We ran PBEsol+D3 on Cu2ZnGeTe3S [Cm] (+3.6% uniaxial strain along [010], other dimensions held) and found that its computed band gap is 0.0 eV.

We ran r2SCAN on Pt2PdFe [P4/mmm, No. 123] (uniaxial [110] strain of +1.5%, laterally clamped) and found that its computed band gap is 0.0 eV.

We ran HSE06 on CoCuSr2Si2 [P-4m2, No. 115] and found that its computed band gap is 0.0 eV.

We ran r2SCAN+D3(BJ)-ATM on ScBa2O3F [P4/nmm, No. 129] (lattice fixed to that of Ba2YO3F) and found that its computed band gap is 4.3 eV.

We ran TM on Al2ScN3 [Immm, No. 71] and found that its computed band gap is 1.4 eV.

When Mg2Zn2SeTe3 [R3m, No. 160] (lattice fixed to that of Cd2Mg2SeTe3) is calculated with MS1, the computed band gap is 1.5 eV.

When SnCdMgS3 [P3m1, No. 156] (under biaxial strain of +1% in the (11-20) plane) is calculated with r2SCAN+D3(BJ), the computed band gap is 0.9 eV.

We ran PBEsol on AlInSc2N4 [P3m1, No. 156] and found that its computed band gap is 1.7 eV.